First-principles data

compound; symmetry; case; theory; remark; result
quartz (silicon dioxide); #154; nearest-neighbor Al_Si–As_Si pair, charge 0, C1 symmetry, local vibrational mode: the only one, mostly of atoms other than the defect's Al, in a phonon gap; PBEsol at r2SCAN's lattice; its lab check passed, but had no case like this; harmonic vibrational frequency 949 1/cm
hydroxylated m-HfO2(-111) (2.3 terminal OH and 2.3 μ-OH per nm²); -; band of the O-H stretch of hydrogen-bonded OH bonded to two Hf (one mode per cell) at the reacting site before the step O-H* + SiMe2(NMe2)2 → O-SiMe2(NMe2)* + HNMe2, simulation cell of 1.3 nm²; r2SCAN+rVV10; such values missed their lab check in r2SCAN+rVV10; "harmonic frequency 3112 1/cm; harmonic frequency with H replaced by D 2270 1/cm"
clean Si(001)-(2×1) surface; -; band of the bend of GeH bonded to three Si (2 modes per cell) at the reacting site after the step SiH2Cl2(g) → SiHCl2* + H* (at neighbouring atoms of two dimers in one row (bare Ge and bare Ge)), simulation cell of 2.4 nm²; DFT-PBEsol; the product may have lower forms; intensity-weighted band centre (harmonic) 542 1/cm
wurtzite GaN; P63mc; Ca on Ga's site next to P on N's site, charge +1, C1 symmetry, local vibrational mode: the 3rd highest of 3, in a phonon gap; HSE06 at r2SCAN's lattice; its lab check passed, but had no case like this; harmonic vibrational frequency 445 1/cm
β-Si3N4(0001) (NH2: 6.0 nm⁻², NH: 6.0 nm⁻²); -; "band of the bend of NH bonded to two Si (the lower in wavenumber of 2 such; one mode per cell) at the reacting site after the step N-H* + SiH2I2 → N-SiH2I* + HI, simulation cell of 1.5 nm²"; rev-vdW-DF2; "such values missed their lab check in r2SCAN+rVV10; the product may have lower forms"; harmonic frequency 918 1/cm
α-Al2O3; R-3c; C on Al's site next to Mg on Al's site, charge 0, C1 symmetry, local vibrational mode: the 2nd highest of 3; RPBE at r2SCAN's lattice; its lab check passed, but had no case like this; harmonic vibrational frequency 1336 1/cm
gaseous Ge(SH); -; name: (sulfanyl)germanium; ωB97X-D3(BJ); -; "harmonic wavenumber of normal mode 1 of 3 in order of increasing frequency 418 1/cm; harmonic wavenumber of normal mode 2 of 3 in order of increasing frequency 661 1/cm; harmonic wavenumber of normal mode 3 of 3 in order of increasing frequency 2710 1/cm"
cubic indium(III) oxide; -; O_i, charge 0, C1 symmetry, local vibrational mode: the only one, mainly a stretch of O-O; RPBE at r2SCAN's lattice; its lab check passed, but had no case like this; harmonic vibrational frequency 882 1/cm